* 4H-carborundum, complex of a vanadium substitutional on Si and a Mg substitutional on Si, 4H polytype, charge -2, C1 symmetry, local vibrational mode: the 4th highest of 4, mostly of atoms other than the defect's Mg, in a phonon gap: r²SCAN (remark: its lab check passed, but had no case like this) change in harmonic vibrational wavenumber when magnesium-26 replaces magnesium-24 in the defect center -1.3 cm^-1, ¹²C→¹³C isotope shift of the harmonic frequency for one C atom 2.10 Å from the defect's Mg -15.1 cm^-1
* additional lithium atom in the amorphous TiSi₂O₆ matrix, E_F = E_g/2 above the VBM: HSE06 on r2SCAN geometries (remark: not checked against measurements; a learned potential made the glass) equilibrium charge state 1 e
* diamond-cubic Ge (Fd-3m), interstitial Cr, at the measured lattice, charge +1, spin 5/2, about Td symmetry, nucleus: Ge with 4 Ge at 2.45 Å, 6.19 Å from the atom with the most spin, mean of 12 alike: DD-PBE0 on HSE06 geometries spin density integrated over the atom's Voronoi cell 0.004 electrons
* reduced-density amorphous InGaZnO₄ (ρ = 4.75 g cm⁻³), O atom (neighbours Ga at 1.85 Å (which has 5 O), Ga at 1.85 Å (4 O), Zn at 2.08 Å (4 O)), non-defective cell, melt-quench realization 6, spectrum broadened by 1 eV, photon energies calibrated using the experimental ZnO peak: LAK with a full core hole on r2SCAN geometries (remark: not checked against measurements; a learned potential made the glass) O K-edge XAS peak cross-section (1st of 3 peaks) 1.27 Mb, O K-edge absorption cross section at the 2nd of 3 peaks 0.68 Mb, O K-edge XANES peak cross-section (peak 3 of 3) 0.49 Mb
* θ-aluminum(III) oxide (C2/m, No. 12), complex of a Si substitutional on Al and a Hf substitutional on Al, charge +1, spin 1/2, on the Al site with 4 O at a mean 1.77 Å and the Al site with 6 O at a mean 1.93 Å, about Cs symmetry, nucleus: Al with 6 O at 1.81 to 2.00 Å, 3.05 Å from the atom with the most spin, mean of 2 alike: DD-PBE0 on HSE06 geometries (remark: this charge is never the stable one; the isotropic part lacks core polarization) ²⁷Al isotropic hyperfine coupling constant 60.2 MHz, ²⁷Al dipolar hyperfine coupling b (A_∥ = a_iso + 2b) 1.74 MHz
* Ni (nickel) (Fm3̄m, No. 225), kink in the B step (close-packed, with a triangular microfacet) on the (111) surface, non-reconstructed (9 11 5) vicinal model, 6.1 Å between kinks, 7.1 Å terraces: r2SCAN+rVV10 on rescaled PBEsol geometries (remark: this method missed its lab check) formation energy per kink 260 meV, estimated mean separation of thermally excited kinks (25 °C, independent-kink approximation) 3000 nm, estimated mean separation of thermally excited kinks (200 °C, independent-kink approximation) 71 nm, estimated mean separation of thermally excited kinks (400 °C, independent-kink approximation) 11 nm
* HfO2 (Pca21), Lu on Hf's site, charge +1, spin 1, about C1 symmetry, nucleus: O with 3 Hf at 2.05 to 2.29 Å, 2.36 Å from the atom with the most spin: HSE06 (remark: a lower, rearranged state exists; the electron may be partly the host's own) net p-electron spin within the atom's projector augmented-wave sphere 0.254 electrons
* β-Si₃N₄(0001) covered with NH₂ (6.0 nm⁻²) and NH (6.0 nm⁻²), band of the scissor of NH2 bonded to Si (one mode per cell) at the reacting site after the step N-HfCl2(NH2)* + NH3 → N-HfCl(NH2)2* + HCl (earlier: HfCl4 binds at N-H and loses Cl as HCl, then NH3 replaces the grafted group's Cl with NH2, releasing HCl), 1.5 nm² surface cell: PBEsol (remark: such values missed their lab check in r2SCAN+rVV10; the product may have lower forms) harmonic vibrational wavenumber ν̃ 1542 cm^-1
* AlN (aluminium nitride), complex of a Zr substitutional on Al and a Hf substitutional on Al, charge -1, spin 1/2, about Cs symmetry, nucleus: Al with 4 N at 1.87 to 1.89 Å, 2.82 Å from the atom with the most spin, mean of 2 alike: PBEsol on HSE06 geometries ²⁷Al C_Q -3.17 MHz, spin density integrated over the atom's Voronoi cell 0.049 electrons
* Rh (elemental rhodium) (Fm3̄m, No. 225), step along [1-12] on the (110) surface, vicinal model: unreconstructed (13 11 1̄), single-height steps, terrace width = 13.1 Å: RPBE on rescaled PBEsol geometries (remark: the same calculation in r2SCAN+rVV10 missed its lab check; not converged with the slab's thickness or the k-mesh) step energy per repeat unit along the edge 232 meV, formation energy per unit length of step edge 49.1 meV/Å
* the gas-phase protolysis Pt(CH3)2(CO)2 + CH3OH → Pt(CH3O)(CH3)(CO)2 + CH4: r2SCAN-D4//ωB97X-D3(BJ) (remark: the same calculation in ωB97M-V missed its lab check on transition metals' reaction enthalpies) enthalpy of reaction at 298 K -28.3 kJ mol⁻¹
* Mg-doped GaAlAs₂ (P-4m2, 1.4×10²¹ cm⁻³, 12.5% of Ga sites substituted), ordered alloy, neutral dopants in a periodic supercell, undoped r2SCAN lattice parameters, without SOC: LAK on r2SCAN geometries (remark: the same calculation in HSE06 missed its lab check) computed energy gap change due to doping, between the band edges of host character 0.122 eV
* the gas-phase protolysis Ti(CH3O)2I2 + CH3OH → Ti(CH3O)3I + HI: ωB97M-V//ωB97X-D3(BJ) κ_Eckart (highest TS, 100 °C) 1, κ_Eckart (highest TS, 200 °C) 1, κ_Eckart (highest TS, 300 °C) 1, κ_Eckart (highest TS, 400 °C) 1
* Al₈As₇Sb (F4̄3m, No. 216), Li substitutional on Al, ordered alloy, 16e site, CN = 4 (As), mean bond 2.48 Å: r2SCAN with HSE06 band edges (remark: a further charge may be stable) highest stable charge state -1 e, minimum stable charge state -2 e
* aluminum vacancy with incorporated hydrogen near the interface between amorphous Al₂O₃ and the amorphous InGaZnO₄ beneath it, distance from interface 1 into the amorphous Al₂O₃: 1.8 Å: TASK (remark: one site in one model; shallow levels aren't counted; the passivant doesn't stay bonded at the defect; its depth differs with its charge) preferred charge state for a Fermi level at the valence band top of amorphous InGaZnO₄ 0.00 e, most stable charge state when E_F lies at the CBM of a-InGaZnO₄ -2 e
* an O vacancy near the interface of GeO2 on Ge(001), 1.9 Å into the amorphous GeO2 from interface 1, total charge +1, reaction: Ge-H-Ge → Ge-Ge + H on a nearby anion: HISS + transition-state theory with a kT/h prefactor (remark: one path at one site in one model; the products have a lower arrangement; not checked against measurements) log10 of the ZPE-corrected reverse rate constant in s⁻¹ at 125 °C -17.2, log10 of the ZPE-corrected reverse rate constant in s⁻¹ at 400 °C -4.7
* product complex of the gas-phase protolysis Pt(CH3)3Cp + HCl → Pt(CH3)3Cl + CpH, in the singlet electronic state: ωB97M-V//ωB97X-D3(BJ) (remark: not checked against measurements) enthalpy relative to the separated reactants at 298 K -26.1 kJ mol⁻¹
* isolated Mg adatom on Ru(0001) at an A step (square microfacet): transition-state theory on r2SCAN+rVV10 with PBEsol's prefactor (remark: this method missed its lab check on barriers; the program warned about an electronic state; the slab's magnetism may be an artefact; only a scale, as the barrier is under 3 kT) rate constant k(25 °C) per path for terrace hops 1.8e+11 s⁻¹, rate constant k(100 °C) per path for terrace hops 3.1e+11 s⁻¹, rate constant k(250 °C) per path for terrace hops 5.5e+11 s⁻¹, rate constant k(400 °C) per path for terrace hops 7.7e+11 s⁻¹
* luzonite AlAs₄Ga₃ (P4̄3m, No. 215), Ca substitutional on Al, chemically ordered alloy: r²SCAN unpaired-electron count n_unp at a net charge of 0 1, unpaired-electron count n_unp at a net charge of -1 0.0
* homogeneous gas-phase protolytic reaction between SnH₂Cl₂ and H₂ producing SnH₃Cl and HCl: transition-state theory with Eckart tunneling on ωB97M-V//ωB97X-D3(BJ) (remark: this method missed its lab check on rates) log10 of the reaction efficiency k/k_coll at 100 °C in the high-pressure limit -27.7, log10 of the reaction efficiency k/k_coll at 200 °C in the high-pressure limit -22.5, log10 of the reaction efficiency k/k_coll at 300 °C in the high-pressure limit -19.2, log10 of the reaction efficiency k/k_coll at 400 °C in the high-pressure limit -16.8
* Si (elemental silicon) (P6₃/mmc, No. 194), Hf on Si's site at the I3 (T2) stacking fault on (0001), charge state 0, relative to its bulk site: r2SCAN (VASP) (remark: not checked against measurements; a lower structure may be missing) site energy at 1.2 Å from the fault center (hexagonal stacking) 0.322 eV, relative energy of the site with local cubic stacking at a distance of 2.0 Å from the middle of the fault -0.030 eV, relative energy of the site with local cubic stacking at a distance of 4.3 Å from the middle of the fault -0.024 eV, site energy at 5.1 Å from the fault center (hexagonal stacking) 0.317 eV, site energy at 13.8 Å from the fault center (hexagonal stacking) 0.001 eV
* MoSi2 (I4/mmm), free-standing 1.13 nm thick (110) film, 5 atomic layers, with 5.6 Cl atoms/nm² adsorbed in an ordered layer on the top face: r²SCAN relaxed interlayer distance between layers 1 and 2 from the top 2.237 Å, relaxed interlayer distance between layers 2 and 3 from the top 2.274 Å, relaxed interlayer distance between layers 3 and 4 from the top 2.270 Å
* lithium and hafnium co-doped GaN, rocksalt phase, at 2.08% and 4.17% of the cation sites, respectively, fully relaxed, single Ga₄₅Hf₂LiN₄₈ SQS: r2SCAN+rVV10 Ga effective coordination number 5.9, average bond length l_av of Ga 2.107 Å, Li effective coordination number 6.0, average bond length l_av of Li 2.220 Å, Hf effective coordination number 6.0, average bond length l_av of Hf 2.158 Å
* amorphous In-Ga-Zn oxide (In:Ga:Zn = 1:1:4), O atom (neighbours Ga at 1.87 Å (which has 4 O), Zn at 1.96 Å (4 O), In at 2.07 Å (4 O); 3.14 Å from the defect) at interstitial H (charge -1; as H on metal; nearest metals Zn at 1.9 Å, In at 1.9 Å, Zn at 2.2 Å, Zn at 2.5 Å and Zn at 3.2 Å): LAK on r2SCAN geometries (remark: such values missed their lab check; a learned potential made the glass; usually not the lowest form at this charge; includes a lasting rearrangement of the glass) ¹⁷O quadrupolar coupling constant C_Q 4.57 MHz, EFG asymmetry parameter η 0.51
* enol H(hfac) adsorbate on a clean GaN(101̄0) surface, coverage 1.01 per nm², reacted: split into C5HO2F6 (on Ga and N) and H (on N), 1 O-H bond opened: r2SCAN+rVV10 (remark: not checked against measurements; other products may be lower) E_ads for reactive adsorption from the gas phase (negative if exothermic) -4.22 eV
* wurtzite ZnO (P63mc), Ru on Zn's site, net spin 1 μB at charge +3 and 0 μB at charge +2: HSE06 (remark: such values missed their lab check) E_rel (q = +3, from the q = +2 geometry) 0.77 eV, dimensionless Huang–Rhys coupling constant S for the defect relaxing in charge state +3 from its charge +2 geometry 22, ħω_eff, charge state q = +3, along the +3/+2 configuration coordinate 30 meV, E_rel (q = +2, from the q = +3 geometry) 0.86 eV, dimensionless Huang–Rhys coupling constant S for the defect relaxing in charge state +2 from its charge +3 geometry 23, ħω_eff, charge state q = +2, along the +3/+2 configuration coordinate 32 meV
* a Ga vacancy near the interface of HfO2 on GaN(0001), 6.1 Å into the GaN from interface 1, the Ga face, (0001), of GaN against HfO2, at a site bonded to 4 N: HSE06 (remark: one site in one model; a metastable level; the defect moves or rebonds away from this site; this method missed its lab check) +3/+2 trap level above the GaN valence band edge 1.23 eV, (+3/+2) charge transition level below the CBM of GaN 1.98 eV, defect level (+3/+2) above E_V of a-HfO₂ 2.35 eV, E_CBM(a-HfO₂) − ε(+3/+2) 3.21 eV
* Cl diffusion along the Rh(111)/N-terminated WC-type TaN(0001) coincidence interface, surface cell ratio 16:13, misorientation 13.9°, ε1 = 1.5% and ε2 = 1.5% in TaN: PBEsol (remark: the same calculation in r2SCAN missed its lab check; an idealized interface) segregation energy, E_seg, with respect to the most stable bulk site in Rh (negative for attraction) -1.56 eV
* non-crystalline HfO₂ layer over a non-crystalline In₂O₃ underlayer, O atom (bonded to 4 In at 2.08 to 2.21 Å; 2.0 Å from the defect's centre; 3.8 Å into the amorphous In2O3 from the interface) at an O vacancy (charge +2; 2.6 Å into the amorphous In2O3 from the interface) in a stack: HSE06 ΔSCF (remark: atoms' shifts narrowly missed their lab check; one small model of the interface; includes a wider rearrangement of the stack) O 1s CLS vs. the same atom with the defect absent 0.94 eV
* clean (111) surface of copper, Br atom (bonded to 3 Cu of the surface; one of 3 alike) of reacted SbBr3 (split into Sb (on Cu) and 3 × Br (on Cu)), surface coverage 1.14 nm⁻²: PBEsol ΔSCF on r2SCAN+rVV10 geometries (remark: not checked against measurements; other products may be lower) Br 3d5/2 binding energy shift relative to Br bonded to Sb in gas-phase SbBr₃ (work function of the adsorbate-free surface added) -2.19 eV
* CuAu-type As₂GaIn, complex of a Zn substitutional on Ga and a S substitutional on As, ordered alloy, lowest-energy configuration for each charge state: HSE06 (remark: not checked against measurements) ΔE^f (q = 0, hydrostatic, ΔV/V_0 = -1.5%) -27 meV, ΔE^f (q = 0, hydrostatic, ΔV/V_0 = +1.5%) 24 meV, formation enthalpy change of the defect in charge state 0 with -2% equibiaxial strain in the (001) plane -27 meV, formation enthalpy change of the defect in charge state 0 with +2% equibiaxial strain in the (001) plane 8 meV, E_form(ε = -1%) − E_form(ε = 0), uniaxial σ ∥ [100] in tetragonal indexing, q = 0, lowest-energy orientation -10 meV, E_form(ε = +1%) − E_form(ε = 0), uniaxial σ ∥ [100] in tetragonal indexing, q = 0, lowest-energy orientation -2 meV
* gaseous Sn(OAc)2, name: bis(acetato)tin: binary-encounter-Bethe (BEB) theory on G0W0 levels//ωB97X-D3(BJ) (remark: this method missed its lab check) peak total electron-impact ionisation cross-section 19.4 Å²